Crystal	Case	Theory	Remark	Result
clean, flat (001) facet of MnP-structured IrSi with Si termination	cut with its top layer 0.89 Å above the next (Ir) layer, primitive surface cell	PBEsol + spin-orbit coupling + Boltzmann transport	the same calculation in r2SCAN missed its lab check on pure metals	degree of diffuse electron scattering, 1 - p (0 when purely specular) 0.589; resistivity size-effect coefficient per surface, Δρ × t, thick-film limit, average over current directions 43.74 μΩ cm nm; excess resistivity × film thickness per surface, thick-film limit, for current flow along [010] 0.15 μΩ cm nm; excess resistivity × film thickness per surface, thick-film limit, for current flow along [100] 87.37 μΩ cm nm; diffuse fraction (1 − p) for the unrelaxed atomic positions, 0 for mirror-like reflection 0.451; slope of film resistivity versus inverse thickness per surface, thick-film limit, if surface scattering were fully diffuse 74.23 μΩ cm nm
the sublimation 1/2 Ga2(C4H11N2)2(Me)4(s) → GaC6H17N2(g) (C4H11N2 has SMILES CC(C)(C)N[NH-])	molecular crystal, space group Pca21, 4 formula units per primitive cell, an ordered model of a disordered crystal	r2SCAN+rVV10//rev-vdW-DF2	the same calculation in rev-vdW-DF2 missed its lab check on differences between like compounds	vibrationless sublimation energy Δ_subE at 0 K 156.7 kJ/mol; subl. enthalpy (298 K, ΔE_static − 2RT approximation) 151.7 kJ/mol